DFT results

r2SCAN+rVV10 with HSE06 band edges predicts that an orthorhombic SrZrO₃(001)/ZnRh₂O₄(110) stack, coincidence cell 2 has a valence offset (film less substrate) of -1.57 eV and a conduction offset (film less substrate) of 0.795 eV. r2SCAN+rVV10 with HSE06 band edges gives a K₂S(110)/Mg₃BN₃(10-10) stack a valence offset (film less substrate) of -0.615 eV and a conduction offset (film less substrate) of 0.162 eV. r2SCAN+rVV10 with HSE06 band edges predicts that a PbSe(100)/ScPdSb(100) stack, coincidence cell 3 has a valence offset (film less substrate) of -0.968 eV and a conduction offset (film less substrate) of -1.06 eV. r2SCAN+rVV10 with HSE06 band edges predicts that a CuGaSe₂(110)/GaP(110) stack has a valence offset (film less substrate) of 0.156 eV and a conduction offset (film less substrate) of -0.693 eV.